First-principles data

parallel-plate capacitor of wurtzite-type AlN(0001) with both Ni(001) plates grounded, monodomain ferroelectric 8 cation layers thick, fcc Ni strained to be commensurate with it, sharp interfaces, layers indexed from the interface where P points into the film
functional: r²SCAN+rVV10
remark: not checked against measurements; the electrode is strained by up to 5.8%
density of states at the Fermi level in cation plane 1: 0.0070 per eV per cation
density of states at the Fermi level in cation plane 2: 0.00075 per eV per cation
density of states at the Fermi level in cation plane 3: 7.6e-05 per eV per cation
density of states at the Fermi level in cation plane 4: 1.2e-05 per eV per cation
density of states at the Fermi level in cation plane 5: 4.4e-05 per eV per cation
density of states at the Fermi level in cation plane 6: 0.00033 per eV per cation